First-principles data

perovskite InCrO₃, (100) face, 10.7 Å thick film
functional: HISS
remark: not the ground state
electron affinity: 3.87 eV

GaSF, two-dimensional structure
functional: r2SCAN
electron affinity: 4.46 eV